First-principles data

At the TASK level, Ga substituting for Si near the a-SiO2/a-InGaZnO4 interface (1.3 Å from interface 1 in a-SiO2, coordinated by 4 O) (remark: one site in one model; one charge is only metastable; the same calculation in HSE06 missed its lab check) shows a trap energy ET − EV for the 0/-1 transition, with respect to the a-InGaZnO4 valence band of -0.16 eV.